DFT results

formula	space group	case	method	remark	result
AgBiW2O8	C2/m	neutral W interstitial, 24-atom cell	r2SCAN	-	maximum atomic displacement in the host lattice 0.621 Å
(11-20) Ag2Cu2In surface	R-3m	t_film = 10.1 Å	PBEsol	-	average DOS within approximately ±0.2 eV of the Fermi level 0.366 states/eV per atom
(1 1 0) Sr2AgGa surface	P4/mmm	t_film = 5.4 Å	r2SCAN	-	mean distance to the closest neighbouring atom 3.128 Å; slab thickness between the outermost nuclei 3.083 Å; minimum nearest-neighbour distance 3.102 Å
(0 0 1) CeRu4Sn6 surface	I-42m	t_film = 14.6 Å	r2SCAN	-	surface formation energy 1.5 J m⁻²
(1 1 0) Ba4CaAg surface	P4/mmm	t_film = 11.6 Å	r²SCAN+SOC	-	workfunction 2.3 eV
FeGeO3 clinopyroxene	C2/c	-	r2SCAN	-	DOS spin polarization near EF -94.40 %; max. atomic spin moment ms 3.598 μ_B
Pt3Ag2	-	(0001) film, about 12 Å thick, with Cu for the outermost Pt	HSE12s	-	average DOS within approximately ±0.2 eV of the Fermi level 0.279 states/eV per atom
CuIn2Bi2	C2/c	Cd substituting for In, 1 in 12	r2SCAN	-	substitution energy E_sub 0.1 eV
TlGeSbBr6	P312	neutral O interstitial, calculated in a cell of 27 atoms	r²SCANh	-	calculated largest energy gap near the Fermi level 2.253 eV
V9W4	R-3m	neutral W vacancy defect (16-fold site), supercell of 52 atoms, under vanadium-rich conditions	PET-MAD-S 1.6 (machine-learned potential)	-	defect formation enthalpy ΔHf 5.2 eV
ScInTe3	Cmc21	sheet, 2 layers	HSE03	-	ionization potential (IP) 5.5 eV
RhCo3	Pm-3m	(311) surface, 5.4 Å film	PET-OMat-S (machine-learned potential)	-	surface formation energy 2.4 J m⁻²
(1 0 0) Ca4BiTe2I surface	I4/mmm	t_film = 6.3 Å	PET-MAD-S 1.6 (machine-learned potential)	-	surface formation energy 0.3 J m⁻²
Cd4S3Te	Pm	Cd-site In (site 2 of 4), 1 out of 16	PBEsol+D3(BJ)	doubtful	calculated largest energy gap near the Fermi level 0.327 eV
TaV3Pt8Ni4	I222	-	r²SCAN+rVV10	doubtful: it includes the strain energy of another functional's geometry	E_f -0.5 eV/atom
Li5PS	P4/mmm	-	r2SCAN	-	lattice parameter a 4.065 Å; length of lattice vector c 5.987 Å
Ge4S6TeSe	-	2D form	r²SCAN+rVV10	doubtful: it includes the strain energy of another functional's geometry	alloy formation energy referenced to the corresponding Ge2S3Se and Ge2S3Te sheets 1.770 meV per atom
SrPdAuAsBi	P4/nmm	-	v2-sregTM	-	average DOS within approximately ±0.4 eV of the Fermi level 0.437 states/eV per atom
La2Pd4AgSi3	P-4m2	Pd-site Li (site 2 of 3), 1 out of 16	r²SCAN+SOC	doubtful: it includes the strain energy of another functional's geometry	substitution energy E_sub 1.1 eV
VMo3	Fm-3m	vanadium-site Nb, 1 out of 8	rev-vdW-DF2	-	average DOS within approximately ±0.4 eV of the Fermi level 0.571 states/eV per atom
Zr3Ni4Si2	P-62m	(10-10) surface, 21.8 Å film	vdW-DF3-opt1	-	average DOS within approximately ±0.2 eV of the Fermi level 0.951 states/eV per atom
(0 0 1) Mn2Co surface	I4_1/amd	t_film = 15.6 Å	PBEsol	not the ground state; doubtful	surface formation energy 3.0 J m⁻²
Pt4S2Se3Te3	P1	neutral native S interstitial, 24-site supercell, all Δμ = 0 relative to the elemental phases	LDA	doubtful: it includes the strain energy of another functional's geometry	defect formation enthalpy ΔHf 0.4 eV
(11-20) Ba6NiCu surface	P-31c	t_film = 7.6 Å	PBEsol	-	surface formation energy 0.5 J m⁻²
Ag2Cu3In	Cm	-	PBEsol	-	lattice parameter a 9.311 Å; cell parameter along the b axis 3.145 Å; length of lattice vector c 6.442 Å; mass density 9.769 g/cc; mean distance to the closest neighbouring atom 2.578 Å; conventional-cell β 110.1 °
Sr2CaI6	-	2D form	r2SCAN	-	ionization potential (IP) 7.2 eV
CsKCd2P2	P-3m1	(11-20) surface, 4.4 Å film	HSE06	-	mean distance to the closest neighbouring atom 2.692 Å; slab thickness between the outermost nuclei 6.921 Å; minimum nearest-neighbour distance 2.417 Å
NbAsSe5	P21/m	sheet, 1 layer	HSE06+D3(BJ)	-	calculated band gap 0.0 eV
Ca3Zn3Cd	Imm2	-	PET-MAD-S 1.6 (machine-learned potential)	-	transverse sound velocity vt of the polycrystalline aggregate 2.044 km/s; θD from the mean sound velocity 232.2 K
BaGa	I4/mmm	neutral Ba vacancy defect (12-fold site), supercell of 64 atoms, under barium-rich conditions	PBEsol	-	defect formation enthalpy ΔHf 1.7 eV
BaCu2In	R-3m	-	rev-vdW-DF2	-	average DOS within approximately ±0.2 eV of the Fermi level 0.580 states/eV per atom; mean Fermi velocity ⟨vF⟩ 5.235 10⁵ m/s
Rb2MnCu2Te4	-	film, in (110) orientation,, around 8 Å in thickness, indices relative to the ordered structure's axes	LDA	-	net magnetic moment μ 0.3 μB/atom